| Crystal | Symmetry | Case | Method | Remark | ⁸⁹Y Fermi contact coupling a_iso [MHz] | ⁸⁹Y dipolar hyperfine coupling constant T (A∥ = A_iso + 2T) [MHz] |
|---|---|---|---|---|---|---|
| cubic Y2O3 | Ia-3 | F on O's site next to F on O's site, charge +1, spin 1/2, about C1 symmetry, nucleus: Y with 6 O at 2.28 to 2.33 Å, 3.89 Å from the atom with the most spin | PBEsol on HSE06 geometries | hardly checked against measurements for such a metal; this charge is never the stable one; the orbital term is left out, and may be large; the isotropic part lacks core polarization | -25.7 | -1.05 |
| ordered Hf0.5Zr0.5O2 | Pc | complex formed by an yttrium-for-hafnium substitution and a missing oxygen atom, polar orthorhombic phase, Hf and Zr in alternate (001) planes, charge 0, spin 1/2, on the O site with 2 Hf and 1 Zr at a mean 2.11 Å, about C1 symmetry, nucleus: Y with 7 O at 2.21 to 3.02 Å, part of the defect, 3.8 Å from the atom with the most spin | r2SCAN on HSE06 geometries | the isotropic part lacks core polarization | -71.1 | -6.57 |